Task: estimate the HISS result for a twofold-coordinated N with a dangling bond (bonded to two Si) near Si3N4/GaN interfaces on polar GaN faces (1.8 Å into the amorphous Si3N4 from interface 2, the N face, (000-1), of GaN against Si3N4, total charge 0, reaction: among the atoms of N• + H2, a step that breaks N-H and N-H and forms N-H) (remark: one path at one site in one model; a more direct path may be much lower; an end point may not be fully relaxed; more than one step, with one saddle converged; not checked against measurements).
Answer: apparent activation energy relative to the separated neutral dangling bond and gas-phase H2 0.20 eV